Calculated properties

Formula  Symmetry  System  Functional  Remark  Result
Fe3Co3Pt  I4mm  -  DFT-PBEsol  -  DOS within ~0.4 eV of EF 0.917 states/eV per atom; spin polarization P close to the Fermi level -50.41 %; max. atomic spin moment ms 2.761 Bohr magnetons
monoclinic tungsten diarsenide (WAs₂)  C2/m, monoclinic  substitutional tellurium impurity at the tungsten site (Te_{W}), substituted fraction x = 1/12  DFT-PBEsol  -  DOS within ~0.4 eV of EF 0.415 states/eV per atom
tetragonal SrCuO₂  -  -  DFT-r2SCAN  -  C33 179.9 GPa; C44 56.01 GPa; νH 0.252; polycrystalline longitudinal elastic wave velocity vl 6.206 km s⁻¹; shear sound speed (polycrystalline) 3.572 km s⁻¹; ΘD (elastic) 499.3 K
orthorhombic cadmium gallate (CdGa₂O₄)  Ama2, orthorhombic  substitutional nitrogen impurity at the oxygen site (N_{O}) (site 1 of 3), substituted fraction x = 1/24  DFT-r2SCAN  -  a-axis lattice constant 8.368 angstrom; lattice parameter b 8.430 angstrom; cell length c 5.296 angstrom; ⟨dNN⟩ (dopant site, 2-fold coordination) 1.897 angstrom; change in cell volume per atom 0.654 %
trigonal VSnS₃Te  P3m1, trigonal  neutral tin vacancy defect (Va_{Sn}), 24-atom simulation cell  r2SCAN+D3(BJ)  doubtful  DOS within ~0.4 eV of EF 0.495 states/eV per atom; spin polarization P close to the Fermi level 69.99 %; total magnetic moment per cell 0.959 Bohr magnetons
monoclinic CdHgIn₈Sb₈Se₂  Cm, monoclinic  -  DFT-PBEsol  -  formation energy from the elements -0.12 eV/atom
orthorhombic Hg₃Se₂Te  Pmm2, orthorhombic  substitutional arsenic impurity at the tellurium site (As_{Te}), substituted fraction x = 1/4  DFT-r2SCAN  -  a-axis lattice constant 4.413 angstrom; lattice parameter b 13.21 angstrom; cell length c 6.339 angstrom; ⟨dNN⟩ (dopant site, 4-fold coordination) 2.564 angstrom; change in cell volume per atom -2.146 %
MgLa2HfO6  R-3  (11-20) surface, 8.6 Å film  BEEF-vdW  -  ionisation energy 6.03 eV
orthorhombic Sn₂GeSi₃C₂  Pmm2, orthorhombic  -  DFT-r2SCAN  -  volume 18.1 A^3/atom
tetragonal Ir₃PtAl₄  P4/mmm, tetragonal  -  HISS  -  DOS within ~0.2 eV of EF 0.122 states/eV per atom
tetragonal LaLuO₂Te  I4mm, tetragonal  -  DFT-HSE06  -  a-axis lattice constant 3.981 angstrom; cell length c 12.76 angstrom; density 7.774 g/cc; ⟨dNN⟩ 2.500 angstrom; average distance from Lu to its 4 nearest neighbors 2.219 angstrom
triclinic CsHg  P-1, triclinic  substitutional zinc impurity at the mercury site (Zn_{Hg}) (9-fold site), substituted fraction x = 1/16  DFT-HSE06  -  energy of substitution 0.76 eV